crystal & symmetry & case & functional & frequency below which phonons contribute 50% of κ$_{L}$ [cm-1] & frequency below which phonons contribute 90% of κ$_{L}$ [cm-1] \\
\hline
AgScHfS4 & Imma & at 600 K & r²SCAN & 34 & 132 \\
orthorhombic Ba$_{2}$Bi$_{2}$Sr & Cmc2$_{1}$ & 300 K & r²SCAN+rVV10 & 20 & 54 \\
double perovskite InO$_{6}$OsSr$_{2}$ & - & 600 K & r²SCAN & 61 & 372 \\
cubic Ba$_{6}$O$_{8}$Zr & Fm-3m & 300 K & r²SCAN & 49 & 260 \\
cubic Hf3N4 & I-43d & at 300 K & r²SCAN & 92 & 215 \\
triclinic Ca$_{2}$N$_{3}$W & P-1 & 300 K & r²SCAN & 54 & 211 \\
orthorhombic BFe & Cmcm & 600 K & r²SCAN & 150 & 217 \\
monoclinic Ga$_{2}$InMoO$_{6}$ & C2/c & 600 K & r²SCAN+U & 62 & 161 \\